[r2SCAN on HSE06 geometries] β-Si₃N₄, (O_N + Mg_Si) complex, charge +1, spin 1, on the N site with 3 Si at a mean 1.74 Å, about C1 symmetry, nucleus: N with 2 Si at 1.74 Å and 1 Mg at 1.97 Å, with the most spin (remark: in a test radical the isotropic part was over 25% off the all-electron value): isotropic part of the nitrogen-14 hyperfine tensor = 21.2 MHz, dipolar hyperfine coupling T of ¹⁴N (A∥ = A_iso + 2T) = 16.7 MHz